Calculated properties

| compound | space group | method | volume [Å³/atom] |
|---|---|---|---|
| NaLiO | P6<sub>3</sub>/mmc | MACE-MPA-0+D3(BJ) (machine-learned potential) | 10 |